Simulation summary

PBEsol+D3(BJ) predicts that beta-Li₃Sb (-1.5% uniaxial strain along [111]) has a strain energy per atom of 1.412 meV per atom and a uniaxial stress (tension positive) of -1.901 GPa.
LDA predicts that Tc (Fm-3m) has a compression modulus of 348 GPa. When Tc (hcp, P63/mmc) is measured, the bulk modulus is 281 GPa (polycrystal, 298 K).
GW (G0W0 from PBE) predicts that rhombohedral AlF₃ has a calculated minimum vertical band gap of 12.54 eV. When it is measured, the band gap is 11.0 eV (approximate value).
GGA-PBE predicts that B1 ZrN has a D(E) averaged from about 0.2 eV below to about 0.2 eV above E_F of 0.339 states/eV per atom and an average Fermi velocity of 10.06 10⁵ m/s.